Computed values

formula	symmetry	system	functional	remark	result
reaction star-C4* → CCC* + C* on Ni-terminated δ-Ni2Si(100) (axes b < a < c)	-	star-C4: three bare carbon atoms around a fourth	RPBE//rev-vdW-DF2	not checked against measurements; the surface itself rearranges	reaction energy (each species adsorbed separately) -0.36 eV
zinc-blende gallium(III) phosphide	-	phosphorus self-interstitial, charge 0, spin 1/2, about Cs symmetry, nucleus: Ga with 4 P at 2.24 to 2.40 Å, 2.24 Å from the atom with the most spin	DD-PBE0 on HSE06 geometries	the isotropic part lacks core polarization	isotropic ⁶⁹Ga hyperfine coupling a -45.5 MHz; axial ⁶⁹Ga hyperfine coupling b (A∥ = a + 2b) -2.82 MHz
TS1 for Ga–As bond cleavage in Ga(OH)2(H2O)-AsH2 (GaAs cluster model) by aqueous OH⁻	-	3 further explicit waters, etchant at 1 mol/L, hydrolysis; at this point: Ga-O forms and Ga-As breaks	B3LYP-D4/C-PCM	-	Ga-As distance (bond to the leaving group) 3.377 Å; magnitude of the imaginary frequency 74 cm-1; Ga-O distance (forming bond) 1.986 Å; angle between the forming bond and the bond to the leaving group 74 degrees
zinc-blende GaSb	F-43m	B on Sb's site	HSE06	a further charge may be stable	highest stable charge 0.00 e; lowest stable charge -2 e
amorphous InZnO_x (In/Zn = 1/5)	-	O atom (neighbours Zn at 2.02 Å (which has 4 O), Zn at 2.11 Å (3 O), In at 2.21 Å (5 O), In at 2.29 Å (5 O); 2.33 Å from the defect) at an O vacancy (charge +1; the missing O was bonded to 1 In and 3 Zn; nearest metals Zn at 1.7 Å, Zn at 2.3 Å, Zn at 2.4 Å, In at 2.6 Å and Zn at 3.3 Å)	LAK on r2SCAN geometries	a learned potential made the glass; this form is never the stable one in HSE06	net s spin on the atom (in its PAW sphere) 0.010 electrons; net p spin on the atom (in its PAW sphere) 0.090 electrons
Hf2Si	I4/mcm	0.2 at.% excess Hf	RPBE + transition-state theory with r2SCAN vibrations	the same calculation in r2SCAN missed its lab check on diffusion in compounds; a lower path may exist	Arrhenius activation energy at 300 °C of the net-transport (not tracer) diffusivity of Si (along c) 1.86 eV; log10 of the net-transport (not tracer) diffusivity of Si in cm²/s at 100 °C (along c) -27.7; log10 of the net-transport (not tracer) diffusivity of Si in cm²/s at 300 °C (along c) -18.9; log10 of the net-transport (not tracer) diffusivity of Si in cm²/s at 400 °C (along c) -16.5
ring-C6 adsorbed on Ru(10-15)	-	ring-C6: a ring of bare carbon atoms	rev-vdW-DF2	this method missed its lab check	formation energy (against CH4(g) and H2(g)) 9.24 eV
0.5 ML O(3-fold hollow)/Mo(110)-(2×1)	-	N atom (in C2H6N; bonded to 2 C, and to 2 Mo of the surface) of reacted HfCp(NMe2)3 (split into C9H17HfN2 (on Mo and O) and C2H6N (on Mo)), θ = 0.89 nm⁻²	r2SCAN+rVV10	other products may be lower	shortest bond length N-C 1.46 Å; longest bond length N-C 1.47 Å; shortest bond length N-Mo (to the surface) 2.15 Å; longest bond length N-Mo (to the surface) 2.22 Å; height above the adsorbate-free surface's top heavy atom 0.7 Å
elementary step SiH3SiHSiH3* → SiH3SiH* + SiH3* on Si-terminated PtSi(011) (b < a < c setting)	-	-	optB88-vdW//rev-vdW-DF2	the same calculation in rev-vdW-DF2 missed its lab check; an earlier saddle may be higher	activation barrier from the adsorbed reactant 0.77 eV
α-quartz SiO2	P3221	Ge on Si's site next to a vacancy of Si, charge 0	r2SCAN	such values missed their lab check	initial-state O 1s binding-energy shift from the perfect crystal (one atom 3.1 Å from the defect's centre) -0.21 eV; initial-state O 1s binding-energy shift from the perfect crystal (one atom 3.3 Å from the defect's centre) -0.02 eV; initial-state O 1s binding-energy shift from the perfect crystal (one atom 3.6 Å from the defect's centre) 0.17 eV; initial-state O 1s binding-energy shift from the perfect crystal (one atom 3.7 Å from the defect's centre) -0.14 eV; initial-state O 1s binding-energy shift from the perfect crystal (one atom 4.2 Å from the defect's centre) 0.19 eV; initial-state O 1s binding-energy shift from the perfect crystal (one atom 4.3 Å from the defect's centre) 0.10 eV
amorphous Ta2O5 with 4.7 OH per nm²	-	reaction MoCl5 → MoCl4* + Cl* at a full inhibitor layer of aniline (bound by aniline + OH* → C6H6N* + H2O; 3.9 per nm²), 1.27 nm² cell, gas at 10 Pa	transition-state theory on rev-vdW-DF2//r2SCAN+rVV10	not checked against measurements; from a constrained structure, not a true saddle; its electronic state is in doubt; one patch of a glass that a learned potential made; the adsorbed precursor is ionized, so this holds only at about one per cell; the constraint may raise the top; the slab has a lower form; with estimated vibrations	log10 of the rate constant of the reaction from the adsorbed state in s⁻¹ (400 °C) -5.4
layered hexagonal (held flat) Al0.67Sc0.33N with compensating vacancies on 2.08% of the cation sites and compensating vacancies on 2.08% of the N sites	-	stress-free, one quasi-random Al31Sc16N47 cell	r2SCAN	not checked against measurements	energy relative to the wurtzite phase 62.0 meV per formula unit
bare W(110) surface	-	reaction Hf(MeCp)2Me(OMe) → C14H19HfO* + H* (by C-H scission; Hf(MeCp)2Me(OMe) = methoxo(methyl)bis(methylcyclopentadienyl)hafnium) at a full inhibitor layer of ethanol (bound by EtOH → C2H5O* + ½ H2; 6.7 per nm²), less one molecule per cell,, 1.48 nm² supercell, gas pressure 10 Pa	transition-state theory on optB88-vdW//r2SCAN+rVV10	not checked against measurements; the reference layer relaxed to a lower form; with estimated vibrations	Arrhenius activation energy of the reaction from the adsorbed state (250 °C) 2.02 eV; log10 of the rate constant of the reaction from the adsorbed state in s⁻¹ (250 °C) -8.8; log10 of the reaction probability per collision (250 °C) -20.5
wurtzite AlN	P63mc	Cl on N's site, in its lowest form at each charge	DD-r2SCAN	not checked against measurements	lowest principal value of the elastic dipole (positive if it expands the crystal) (charge +2, Fermi level at the valence band top) 10.5 eV; middle principal value of the elastic dipole (positive if it expands the crystal) (charge +2, Fermi level at the valence band top) 10.5 eV; highest principal value of the elastic dipole (positive if it expands the crystal) (charge +2, Fermi level at the valence band top) 25.1 eV
gas-phase reaction [Sn(OH)2]2 → 2 Sn(OH)2	-	-	ωB97M(2)//PBE0-D3(BJ)	not checked against measurements	dissociation enthalpy at 298 K 153.6 kJ/mol
surface decomposition of SiBr3* to SiBr2* + Br* on the Si termination of tetragonal-phase WSi2(112)	-	-	r2SCAN+rVV10//rev-vdW-DF2	not checked against measurements	reaction energy (each species adsorbed separately) -0.57 eV